B1 CsBr was studied in DFT-r2SCAN, where its formation energy from the elements equals -2.12 eV atom⁻¹. When CsBr (Pm-3m) is measured, the formation enthalpy is -395 kJ/mol (298 K).

CaTiO2Se (P4/mmm) was studied in DFT (LDA), where its formation energy from the elements equals -2.53 eV atom⁻¹.

Within DFT-r2SCAN, InGaAl2O6 (R3) (R3 order with 88% unlike pairs) is found to have a formation energy from the elements of -2.62 eV atom⁻¹.

Ge4SSe3 (P4/mmm, no. 123) was studied in PET-OMAD-S (machine-learned potential), where its formation energy from the elements equals -0.24 eV atom⁻¹.

Within vdW-DF2, Cu3GeO4 (Cm, no. 8) (remark: doubtful: it includes the strain energy of another functional's geometry) is found to have a formation energy from the elements of -0.67 eV atom⁻¹.

Mo3VSe4Te4 (Cm, no. 8) was studied in DFT-PBEsol (remark: doubtful: it includes the strain energy of another functional's geometry), where its formation energy from the elements equals -0.49 eV atom⁻¹.

Within DFT-PBEsol, LaTaO4 (I-4m2, no. 119) is found to have a formation energy from the elements of -3.20 eV atom⁻¹.

Li7Mg (P-6m2, no. 187) was studied in PET-OMat-S (machine-learned potential), where its formation energy from the elements equals -0.02 eV atom⁻¹.

Within DFT-PBEsol, Cd2SSe (C2, no. 5) is found to have a formation energy from the elements of -0.59 eV atom⁻¹.

Zr6CN5 (C2/m, no. 12) was studied in DFT-PBEsol, where its formation energy from the elements equals -1.82 eV atom⁻¹.

Within PBEsol+D3(BJ), LaLuO3 (P21/m) is found to have a formation energy from the elements of -3.74 eV atom⁻¹.

Within DFT-r2SCAN, wurtzite ZnSe is found to have a formation energy from the elements of -0.84 eV atom⁻¹. In experiments on ZnSe (stilleite, F-43m), the formation enthalpy is -163 kJ/mol.

Within PET-MAD-S 1.6 (machine-learned potential), HfSSe (P3m1) (remark: doubtful: it includes the strain energy of another functional's geometry) is found to have a formation energy from the elements of -1.67 eV atom⁻¹.

Within SevenNet-l3i5 (machine-learned potential), GaBNP (P3m1) (remark: doubtful: it includes the strain energy of another functional's geometry) is found to have a formation energy from the elements of 0.22 eV atom⁻¹.

La2Mn3Ir3Ge4 (P2/m, no. 10) was studied in MACE-MPA-0 (machine-learned potential), where its formation energy from the elements equals -0.49 eV atom⁻¹.

Within DFT-PBEsol, Mg3Pt3As4 (P-43m, no. 215) is found to have a formation energy from the elements of -0.30 eV atom⁻¹.